r2SCAN+rVV10 gives substitutional boron on the tellurium site in Bi3SbTe6 (R-3m, No. 166) (alloy with ordered site occupancy, 3a crystallographic site with 6 adjacent bismuth atoms, 3.26 Å away on average) a Bader charge of the B atom (defect charge +5) of -0.05 e and a Bader charge of the B atom (defect charge -3) of -0.88 e.
r2SCAN predicts that a boron interstitial in monoclinic HfO2 has a Bader charge of the B atom (defect charge -3) of -0.72 e.